Computed values

- underdense amorphous InGaZnO$_{4}$ of density 4.75 g/cm³, In atom (neighbours O at 2.09, 2.10, 2.11, 2.12 and 2.15 Å; nearest metal Zn at 2.97 Å; 4.78 Å from the defect) at an O vacancy (charge +1; the missing O was bonded to 1 In and 2 Zn; nearest metals In at 1.9 Å, Zn at 2.4 Å, Zn at 2.7 Å, Ga at 3.2 Å and Ga at 3.4 Å): LAK on r²SCAN geometries (remark: not checked against measurements; a learned potential made the glass; the isotropic part lacks core polarization; this form is never the stable one in HSE06) a$_{iso}$(¹¹⁵In) 143 MHz, A$_{min}$(¹¹⁵In) (hyperfine principal value of smallest magnitude) 142 MHz, ¹¹⁵In HFCC (intermediate-magnitude principal component) 142 MHz, principal hyperfine parameter A$_{ii}$ of ¹¹⁵In (largest in magnitude) 145 MHz